Task: estimate the r2SCAN result for a Ga atom (bonded to 5 O; 3.53 Å from the defect) at an O vacancy holding one H (charge -1; as H on metal; the missing O was bonded to 2 Ga and 1 Zn; nearest metals In at 2.0 Å, In at 2.1 Å, In at 2.4 Å, Ga at 2.8 Å and Ga at 3.5 Å) in amorphous InGaZnO₄ (remark: not checked against measurements; a learned potential made the glass; it may ionize in a larger cell; metals trap two of the electrons, and in HSE06 such forms are almost never as stable as charge +1; without the cell's charged background, about 0.2 eV higher per unit of positive charge; with the core hole its sign may differ).
Answer: initial-state Ga 1s binding-energy shift (relative to its element's mean in the defect-free film) 0.28 eV and initial-state Ga 1s binding-energy shift (relative to the same atom without the defect) 0.08 eV

Task: estimate the r2SCAN result for a Ga atom (bonded to 4 O; 3.96 Å from the defect) at an O vacancy (charge 0; the missing O was bonded to 3 Ga; nearest metals Ga at 1.4 Å, Ga at 1.5 Å, Ga at 2.1 Å, Ga at 3.2 Å and Ga at 3.3 Å) in a-GaZnO (Ga:Zn = 5:1) (remark: not checked against measurements; a learned potential made the glass; with the core hole its sign may differ).
Answer: initial-state Ga 1s binding-energy shift (relative to its element's mean in the defect-free film) 0.30 eV and initial-state Ga 1s binding-energy shift (relative to the same atom without the defect) 0.57 eV

Q: What does r2SCAN give for a Ga atom (bonded to 4 O; 2.48 Å from the defect) at interstitial H (charge +1; as a hydroxyl; nearest metals Ga at 2.5 Å, Ga at 2.6 Å, Ga at 2.9 Å, Ga at 3.0 Å and Ga at 3.3 Å) in amorphous Ga₂O₃ (remark: not checked against measurements; a learned potential made the glass; without the cell's charged background, about 0.2 eV higher per unit of positive charge; with the core hole its sign may differ)?
A: The initial-state Ga 1s binding-energy shift (relative to its element's mean in the defect-free film) is 0.10 eV and the initial-state Ga 1s binding-energy shift (relative to the same atom without the defect) is 0.46 eV.

Q: What does r2SCAN give for a Ga atom (bonded to 4 O; 3.12 Å from the defect) at interstitial H (charge +1; as a hydroxyl; nearest metals Ga at 2.4 Å, Zn at 2.6 Å, In at 2.6 Å, Ga at 3.1 Å and Ga at 3.5 Å) in a-InGaZnO (In:Ga:Zn = 1:1:4) (remark: not checked against measurements; a learned potential made the glass; without the cell's charged background, about 0.2 eV higher per unit of positive charge; with the core hole its sign may differ)?
A: The initial-state Ga 1s binding-energy shift (relative to its element's mean in the defect-free film) is -0.40 eV and the initial-state Ga 1s binding-energy shift (relative to the same atom without the defect) is 0.12 eV.

Task: estimate the r2SCAN result for a Ga atom (bonded to 4 O; 3.94 Å from the defect) at interstitial H (charge -1; as a hydroxyl; nearest metals Zn at 2.2 Å, Ga at 2.5 Å, Ga at 2.7 Å, In at 2.8 Å and Ga at 3.0 Å) in a-InGaZnO (In:Ga:Zn = 1:3:2) (remark: not checked against measurements; a learned potential made the glass; it may ionize in a larger cell; metals trap two of the electrons, and in HSE06 such forms are almost never as stable as charge +1; includes a lasting rearrangement of the glass; without the cell's charged background, about 0.2 eV higher per unit of positive charge; with the core hole its sign may differ).
Answer: initial-state Ga 1s binding-energy shift (relative to its element's mean in the defect-free film) 0.19 eV and initial-state Ga 1s binding-energy shift (relative to the same atom without the defect) -0.02 eV

Task: estimate the r2SCAN result for a Ga atom (bonded to 4 O; 3.10 Å from the defect) at interstitial H (charge -1; as a hydroxyl; nearest metals Zn at 2.5 Å, Ga at 2.5 Å, In at 2.8 Å, Zn at 2.8 Å and In at 3.0 Å) in a-InGaZnO (In:Ga:Zn = 2:2:1) (remark: not checked against measurements; a learned potential made the glass; metals trap two of the electrons, and in HSE06 such forms are almost never as stable as charge +1; without the cell's charged background, about 0.2 eV higher per unit of positive charge; with the core hole its sign may differ).
Answer: initial-state Ga 1s binding-energy shift (relative to its element's mean in the defect-free film) -0.10 eV and initial-state Ga 1s binding-energy shift (relative to the same atom without the defect) 0.14 eV

Task: estimate the r2SCAN result for a Ga atom (bonded to 4 O; 2.77 Å from the defect) at an O vacancy holding two H (charge 0; as two H on metals; the missing O was bonded to 1 In and 2 Ga; nearest metals Ga at 1.9 Å, Ga at 2.0 Å, In at 2.3 Å, In at 3.2 Å and Ga at 3.2 Å) in amorphous In-Ga oxide (In:Ga = 3:1) (remark: not checked against measurements; a learned potential made the glass; with the core hole its sign may differ).
Answer: initial-state Ga 1s binding-energy shift (relative to its element's mean in the defect-free film) -0.21 eV and initial-state Ga 1s binding-energy shift (relative to the same atom without the defect) 0.00 eV

Task: estimate the r2SCAN result for a Ga atom (bonded to 4 O; 3.90 Å from the defect) at interstitial H (charge +1; as a hydroxyl; nearest metals Ga at 2.5 Å, In at 2.7 Å, In at 3.0 Å, In at 3.3 Å and Zn at 3.5 Å) in amorphous In-Ga-Zn oxide (In:Ga:Zn = 2:1:1) (remark: not checked against measurements; a learned potential made the glass; without the cell's charged background, about 0.2 eV higher per unit of positive charge; with the core hole its sign may differ).
Answer: initial-state Ga 1s binding-energy shift (relative to its element's mean in the defect-free film) -0.18 eV and initial-state Ga 1s binding-energy shift (relative to the same atom without the defect) 0.12 eV

Q: What does r2SCAN give for a Ga atom (neighbours O at 1.83, 1.83, 1.84 and 1.89 Å; nearest metal Ga at 2.83 Å) in amorphous In-Ga-Zn oxide (In:Ga:Zn = 1:2:1) (defect-free, quenched sample 2) (remark: not checked against measurements; a learned potential made the glass)?
A: The initial-state Ga 1s binding-energy shift (relative to its element's mean in the defect-free film) is 0.05 eV.

Q: What does r2SCAN give for a Ga atom (with a share of the trapped electrons; neighbours O at 1.85, 1.88 and 2.08 Å; nearest metal In at 2.65 Å; 3.49 Å from the defect) at interstitial H (charge -1; as a hydroxyl; nearest metals Ga at 2.4 Å, In at 2.4 Å, Ga at 2.6 Å, Ga at 2.7 Å and Ga at 3.3 Å) in a-InGaZnO (In:Ga:Zn = 1:4:1) (remark: not checked against measurements; a learned potential made the glass; metals trap two of the electrons, and in HSE06 such forms are almost never as stable as charge +1; includes a lasting rearrangement of the glass; without the cell's charged background, about 0.2 eV higher per unit of positive charge; with the core hole its sign may differ)?
A: The initial-state Ga 1s binding-energy shift (relative to its element's mean in the defect-free film) is -0.18 eV and the initial-state Ga 1s binding-energy shift (relative to the same atom without the defect) is -0.20 eV.

Q: What does r2SCAN give for a Ga atom (bonded to 4 O; 3.60 Å from the defect) at interstitial H (charge +1; as a hydroxyl; nearest metals Ga at 2.3 Å, Zn at 2.5 Å, In at 2.6 Å, In at 2.9 Å and Ga at 2.9 Å) in a-InGaZnO (In:Ga:Zn = 1:3:6) (remark: not checked against measurements; a learned potential made the glass; without the cell's charged background, about 0.2 eV higher per unit of positive charge; with the core hole its sign may differ)?
A: The initial-state Ga 1s binding-energy shift (relative to its element's mean in the defect-free film) is -0.45 eV and the initial-state Ga 1s binding-energy shift (relative to the same atom without the defect) is -0.02 eV.